Calculated properties

| Compound | System | Method | Remark | E$_{m}$ (long-range, from the deepest site), q = +1 [eV] |
|---|---|---|---|---|
| interstitial H in amorphous In-Sn-Zn oxide (In:Sn:Zn = 4:1:1) | 150-atom sample no. 1 | HSE06 (relaxed in HSE06) | a learned potential made the glass; the activation energy is too high, to judge by measurements on In-Ga-Zn oxides | 1.26 |